Simulation summary

## Fe3LaBa2O9 (P-3m1), neutral La_{Ba} center, 45-atom host supercell
DFT-r2SCAN results
N(E) within ~0.4 eV of E_F: 0.202 states/eV per atom
spin polarization ratio near the Fermi energy: -2.84 %
total spin magnetic moment of the cell: 38.65 μ_B
maximum spin magnetic moment on a single atom: 3.664 μ_B